DFT results

At the optB86b-vdW level, orthorhombic W₃VCN in Imm2 ((010) in-plane biaxial strain of -1.5%) shows a density of states within about 0.2 eV of the Fermi level of 0.401 states/eV per atom.

According to HISS, tetragonal NbRh in P4/mmm (strained +1.2% in shear between [100] and [001]) has a density of states within about 0.2 eV of the Fermi level of 0.664 states/eV per atom, a mean Fermi velocity of 7.363 10⁵ m/s, an energy relative to the unstrained cell of 0.832 meV/atom and a shear stress of 1.415 GPa.

According to DFT (PBEsol), cubic TiMo₃ in Fm3̄m has a density of states within about 0.2 eV of the Fermi level of 0.778 states/eV per atom and a mean Fermi velocity of 5.736 10⁵ m/s.

At the hybrid DFT (HSE06) level, orthorhombic Cr₄N in Cmmm shows a density of states within about 0.2 eV of the Fermi level of 0.766 states/eV per atom.